First-principles data

Task: estimate the r2SCAN result for La(CN₂)F in Cmcm, No. 63.
Answer: shear modulus G 41.4 GPa, Young's modulus 110 GPa, negative ratio of transverse to axial strain 0.33, crystal density 4.95 g/cm^3, incompressibility K 104 GPa and universal elastic anisotropy index 0.37